Calculated properties

When Zr in place of one Si atom in the top plane of the Co/Si-terminated CoSi(100) surface is calculated with rev-vdW-DF2, the height h of Zr above the top atoms of the bare surface is 0.46 Å, the Zr displacement from the ideal lattice site is 0.47 Å, the Zr–Co NN distance is 2.52 Å, the Zr–Si NN distance is 2.79 Å, the atoms-in-molecules (AIM) charge of zirconium is 1.25 e and the largest atomic displacement in the host lattice is 0.10 Å.